First-principles data

When a two-dimensional (2D) nanosheet of WSSe (in-plane strain: -0.75%, biaxial) is calculated with GFN1-xTB (tight binding), the energy relative to the unstrained cell is 1.414 meV/atom and the mean in-plane stress, positive in tension is -1.010 N/m.

In experiments on unstrained SnTe (rock salt, Fm-3m), the zone-centre TO phonon is 3.2 meV (4 K). We ran PET-MAD-S 1.6 (machine-learned potential) on rock-salt SnTe [No. 225] (ε$_{biax}$ = -2% in the (110) plane) (remark: without LO-TO splitting) and found that its highest zone-center phonon frequency is 44 cm⁻¹.

When a sheet of VWS2Se2 (on the lattice of NbWS2Se2) is calculated with GGA-PBE (remark: doubtful), the work function is 5.81 eV.

When Rb$_{2}$TaNbO$_{6}$ [No. 123] is calculated with GGA-PBE, the volume is 13.5 Å³ per atom.

We ran GGA-PBE on YCoGa5 [P4/mmm] and found that its density of states within about 0.2 eV of the Fermi level is 0.296 states/eV per atom.

When SiGe [No. 164] (uniaxial [0001] strain of -4.5%) is calculated with GFN1-xTB (tight binding), the lowest optical phonon at the zone centre (negative if imaginary) is 42.70 cm⁻¹.

We ran MACE-MPA-0 (machine-learned potential) on CuZnO$_{2}$ [No. 160] and found that its volume is 12.1 Å³ per atom.

In experiments on SiO2 (amorphous), the electron mass is 0.5 m_e (film, tunnelling effective mass, thermally grown thin oxide, Fowler-Nordheim tunnelling). When α-quartz SiO$_{2}$ [No. 152] (ε$_{biax}$ = -1.5% in the (0001) plane) is calculated with r2SCAN+rVV10, the mean electron effective mass is 0.48 electron masses.

We ran SevenNet-0 (machine-learned potential) on Pb$_{2}$SnTiO$_{6}$ [No. 38] and found that its formation energy is -1.88 eV per atom.

When Pb$_{2}$Zn$_{2}$S$_{3}$Se [No. 156] is calculated with WC, the hole mass (harmonic mean over directions) is 0.512 m_e.

We ran WC on Sc3TiN4 [Pm-3m] and found that its volume is 10.7 Å³ per atom.

We ran GGA-PBEsol on MnFeCo$_{6}$ [No. 123] (ε$_{biax}$ = +1.6% in the (110) plane) (remark: doubtful) and found that its density of states within about 0.2 eV of the Fermi level is 1.223 states/eV per atom, its spin polarisation near the Fermi level is -56.31 %, its largest spin moment on one atom is 2.594 μB, its energy relative to the unstrained cell is 7.311 meV/atom and its mean in-plane stress, positive in tension is 6.881 GPa.